Simulation summary

LDA run on SnPbCl4 (P-1) finished: calculated band gap = 2.7 eV
HSE06 run on ScInN2 (P4/nmm), (001)-plane biaxial strain: -1.5% finished: calculated band gap = 1.5 eV